Calculated properties

crystal; space group; system; theory; remark; result; experiment
Co3Cu; R-3m; -; MEAM (force field); -; bulk modulus 194 GPa; -
LaZnIn; P63mc; -; HSEsol; -; density of states within about 0.4 eV of the Fermi level 0.179 states/eV per atom; -
Cu₂C₂N₂SeS; #6; -; r2SCAN+SOC; -; calculated band gap 2.28 eV; -
Sc₄SiTe₃(100) surface; #139; 8.5 Å thick layer; r²SCAN; -; "mean distance to the nearest neighbour 2.748 Å; distance between the film's outermost nuclei 6.230 Å; shortest distance between two atoms 2.555 Å"; -
ZrS3; P21/m; Mn substituting for S (site 1 of 3), 1 in 24; r2SCAN+rVV10; -; "lattice constant a 4.992 Å; lattice constant b 3.624 Å; lattice constant c 9.093 Å; mean distance from the doped site to its nearest neighbour 2.386 Å; change in volume per atom -1.978 %"; -
MgZrPd₂; -; (110) slab, thickness of about 9 Å, with substitution of the outermost Mg by Sn; GGA-PBEsol; doubtful; density of states within about 0.2 eV of the Fermi level 0.736 states/eV per atom; -
Sr₂Ag₄ZnSn₃; #115; -; HSE; -; density of states within about 0.4 eV of the Fermi level 0.385 states/eV per atom; -
D019 MoCo₃; -; -; GGA-PBEsol; -; "lattice constant a 5.039 Å; lattice constant c 4.030 Å; density 10.22 g/cm³; mean distance to the nearest neighbour 2.462 Å; mean distance from Co to its 12 nearest neighbours 2.498 Å"; a = 5.13, c = 4.119 Å (κ, MgCd3 type)
CaFeO₂Cl(100) surface; #12; 9.4 Å thick layer; HSE03; "not the ground state; doubtful: this k-mesh is coarse for a metal"; ionization energy 6.67 eV; -
Sc₃RhGa₃Si₂; #157; Zr_Sc, substituted fraction x = 1/9; HSE12; -; density of states within about 0.4 eV of the Fermi level 0.233 states/eV per atom; -
Ba4Zn2Bi3Sb; Cm; -; HSE; -; "density 6.233 g/cm³; mean distance to the nearest neighbour 3.118 Å; lattice constant a 18.20 Å; lattice constant b 4.868 Å; lattice constant c 8.592 Å; β of the conventional cell 90.16 °"; -
SnBiSe; #156; Pb_Bi (next to 3 Bi and 3 Se), substituted fraction x = 1/8; r²SCAN; doubtful: it includes the strain energy of another functional's geometry; substitution energy 0.09 eV; -
TaVGe(010) surface; #62; 3.4 Å thick layer; PBEsol+DMFT; -; "largest lasting moment of a d shell in the paramagnet 0.315 μB; largest instantaneous moment of a d shell 1.909 μB; mass enhancement of the quasiparticles 1.164"; -
delafossite ScCuO₂; #166; Al_Sc, substituted fraction x = 1/7; PET-OMAD-S (machine-learned potential); -; substitution energy 1.62 eV; -
β-MoSi2; P6222; -; PBEsol+DMFT; -; "largest lasting moment of a d shell in the paramagnet 0.000 μB; largest instantaneous moment of a d shell 1.676 μB"; -
Ge₅As; #12; -; HSE; -; density of states within about 0.4 eV of the Fermi level 0.393 states/eV per atom; -